DFT results

Hf2Zr6ON [Fm-3m], +1% uniaxial strain along [110], other dimensions held by r2SCAN meta-GGA -> computed band gap 0.00 eV